Simulation summary

Calculations on Pd2Te3 [R-3m] with HSEsol yield a calculated band gap of 0.00 eV.
Calculations on CaCu2Sn2 [Cmcm] with SevenNet-0 (machine-learned potential) yield a volume of 21.8 Å³/atom.
With PBEsol+DMFT, we obtain for K2RuI6 [Fm-3m] a largest lasting moment of a d shell in the paramagnet of 1.815 μB and a largest instantaneous moment of a d shell of 2.183 μB.
With r²SCAN, we obtain for K6Fe2O5 [Cm] a net magnetic moment of 0.00 μB/atom.
With GGA-PBEsol, we obtain for V10Ru [C2/m] (+1% biaxial strain in the (001) plane) a density of states within about 0.4 eV of the Fermi level of 1.268 states/eV per atom, an energy relative to the unstrained cell of 1.575 meV/atom and a mean in-plane stress, positive in tension of 1.871 GPa.
With PBEsol+SOC, we obtain for IrCuO4 [Cmmm] a density of states within about 0.2 eV of the Fermi level of 0.734 states/eV per atom, a largest spin moment on one atom of 0.090 μB and a largest orbital moment on one atom, in size of 0.009 μB.
Calculations on Sr4CoAg3 [R-3m] with LDA (remark: not the ground state) yield a net magnetic moment of 0.01 μB/atom.
With SevenNet-0 (machine-learned potential), we obtain for BaFe2Ga5 [Immm] (remark: without LO-TO splitting) a highest zone-center phonon frequency of 322 cm-1.
With r²SCAN, we obtain for HfSi4C4Sn [Cm] (biaxially strained by -3% in the (001) plane) a lattice constant a of 9.944 Å, a lattice constant b of 3.063 Å, a lattice constant c of 8.760 Å, a density of 5.697 g/cm³, a mean distance to the nearest neighbour of 1.912 Å and a shortest distance from Si to its first shell of neighbours of 1.812 Å.
With N12, we obtain for LaCuAg3Si2 [Amm2] a density of states within about 0.2 eV of the Fermi level of 0.344 states/eV per atom.
With GGA-PBEsol, we obtain for H6InGaN2F6 [Cm] (biaxially strained by +2% in the (001) plane) a calculated smallest direct gap of 4.775 eV.
With r²SCAN, we obtain for LaNiO6Cl [P312] (remark: not the ground state; doubtful) a mean electron effective mass of 1.86 m_e.
Calculations on VCuSn2 [P4/mmm] with RPA@r2SCAN (remark: not the ground state; doubtful: it includes the strain energy of another functional's geometry) yield a formation energy of 0.15 eV/atom.
With optPBE-vdW, we obtain for MgSc2Se4 [I-4] a lowest optical phonon at the zone centre (negative if imaginary) of 65.27 cm⁻¹.
With GGA-PBEsol, we obtain for MgCd2Zn3S6 [P3m1] (biaxially strained by -1% in the (11-20) plane) a calculated smallest direct gap of 1.405 eV.
Calculations on Rb2KNF6 [Fm-3m] with r2SCAN+rVV10 yield a mean electron effective mass of 1.92 m_e.
With vdW-DF3-opt1, we obtain for Zr3TiAs4 [P3m1] a volume of 19.4 Å³/atom.
With HSE06+D3, we obtain for C6H12N3OP [R3m] (at 2 GPa) a calculated smallest direct gap of 5.607 eV and a hole mass (harmonic mean over directions) of 1.818 m_e.
With GGA-PBEsol, we obtain for D019 MoCo3 (uniaxial ε_[1-100] = -3%, ε⊥ = 0) a mean distance to the nearest neighbour of 2.412 Å, a shortest distance from Mo to its first shell of neighbours of 2.463 Å and a longest distance from Mo to its first shell of neighbours of 2.520 Å.
With PET-MAD-S 1.6 (machine-learned potential), we obtain for Hg3Cd5S7Se [P3m1] (remark: without LO-TO splitting) a highest zone-center phonon frequency of 290 cm-1.
Calculations on Ru5Rh [C2/m] (biaxially strained by -1.2% in the (001) plane) with r²SCAN (remark: doubtful) yield an energy relative to the unstrained cell of 7.904 meV/atom.
Calculations on Hf4NbWN6 [Amm2] with LDA yield a density of states within about 0.4 eV of the Fermi level of 0.324 states/eV per atom.
With SevenNet-0 (machine-learned potential), we obtain for Mn2PdNi6 [C2/m] a lowest optical phonon at the zone centre (negative if imaginary) of 75.87 cm⁻¹.
Calculations on Mn4Se3S [P-43m] with SevenNet-0 (machine-learned potential) (remark: not the ground state) yield a volume of 25.4 Å³/atom.
With r²SCAN, we obtain for Nb6AlGaC2 [Amm2] (biaxially strained by +3% in the (010) plane) a volume of 15.4 Å³/atom.
With MS1, we obtain for TaNbWMo [F-43m] (uniaxial strain ∥ [001]: +0.75%) a density of states within about 0.2 eV of the Fermi level of 0.601 states/eV per atom, a mean Fermi velocity of 7.838 10⁵ m/s, an energy relative to the unstrained cell of 0.691 meV/atom and a uniaxial stress, positive in tension of 2.026 GPa.
Calculations on BeTe [F-43m] with HSE06 yield a mean electron effective mass of 0.34 m_e.
Calculations on La4GeAsTe2 [P2/m] with r2SCAN+rVV10 yield a volume of 32.0 Å³/atom.
Calculations on NbMoS4 [P-3m1] (on the lattice of NbMoSe4) with GGA-PBEsol yield a density of states within about 0.4 eV of the Fermi level of 0.398 states/eV per atom.
Calculations on In2GaSbN4 [Amm2] (at the lattice parameters of In2GaAlN4) with GGA-PBEsol yield a density of states within about 0.2 eV of the Fermi level of 0.268 states/eV per atom.
Calculations on Sc2Al6AsP3 [Amm2] with GGA-PBEsol (remark: doubtful: it relaxed to a cell whose proportions differ from the given one's by over 8%) yield a density of states within about 0.4 eV of the Fermi level of 0.412 states/eV per atom.
With r²SCAN, we obtain for Sb2InSn [P4/mmm] (biaxially strained by -3% in the (001) plane) a volume of 27.0 Å³/atom.